{"compound": "Pt8Sn", "space_group": "I4/mmm", "system": "(001) surface, 4.0 Å film", "method": "HSE12s", "remark": "doubtful: it includes the strain energy of another functional's geometry", "surface energy [J/m²]": 1.88}
{"compound": "Si4C", "space_group": "Imm2, no. 44", "system": "Ga substituting for Si (GaSi) (site 2 of 5), 1-in-40 replacement", "method": "r2SCAN", "lattice constant a [Å]": 3.466, "lattice constant b [Å]": 17.70, "lattice constant c [Å]": 5.090, "mean distance from the doped site to its 2 nearest neighbours [Å]": 2.046, "change in volume per atom [%]": 0.146}